First-principles data

r2SCAN on r2SCAN+rVV10 geometries predicts that a polar o-phase (Pca21) HfO2 (101) film with 8 layers of metal ions and vacuum on both sides (polar axis c, with 4 H2O taken up on each face per 36 Å² cell) (remark: not checked against measurements; includes the effect of the field from its faces' net charge; it may have no barrier to the lower form; only metastable) has a slab energy in excess of the bulk crystal and free H2O at 0 K, divided by the total area of both surfaces of -0.312 J/m^2 and an energy with respect to the bulk monoclinic (P21/c) phase and isolated H2O at 0 K of -26.8 meV per cation.